Compound	System	Theory	Remark	Result
Si44N62H26 model of a-SiN:H with 20% hydrogen content	reaction Si-H + HBr → Si-Br + H2 of one molecule with one Si-H bond, at one 1.48 Å bond picked for a low product, with the attacked Si bonded to 1 H and 3 N, and the leaving H to 1 Si, with the molecule beside it, before it reacts	r2SCAN+rVV10	the glass is a bond-switching model	distance from the attacked Si to the leaving H 1.48 Å; distance from the attacked Si to the molecule's Br 4.45 Å; distance from the molecule's Br to the transferred H 1.48 Å; distance from the leaving H to the transferred H 4.31 Å
Si36N22C28H54 model of a-SiCN:H at 39 at% H	reaction Si-H + CH3OH → Si-OCH3 + H2 of one molecule with one Si-H bond, at one 1.49 Å bond picked as typical, with the attacked Si bonded to 2 H and 2 C, and the leaving H to 1 Si, with the molecule beside it, before it reacts	r2SCAN+rVV10	the glass is a bond-switching model	distance from the attacked Si to the leaving H 1.50 Å; distance from the attacked Si to the molecule's O 3.55 Å; distance from the molecule's O to the transferred H 0.97 Å; distance from the leaving H to the transferred H 1.83 Å